Computed values

r²SCAN run on Au3AgBa6 (space group P2_1/m, No. 11) finished: computed band gap = 0.00 eV